With r2SCAN+rVV10, we obtain for the band of the bend of OH bonded to Si (mixed with the Si-O stretch of OH bonded to Si; motion of the slab's own bonds; the lower in wavenumber of 2 such; 4 modes per cell) at the reacting site before the step O-MoOCl3* + H2O → O-MoOCl2(OH)* + HCl (earlier: MoOCl4 binds at O-H and loses Cl as HCl) on α-cristobalite SiO2(101) with 4.9 single silanols per nm² (1.6 nm² cell) (remark: such values missed their lab check in r2SCAN+rVV10) a harmonic wavenumber (intensity-weighted mean) of 888 cm-1.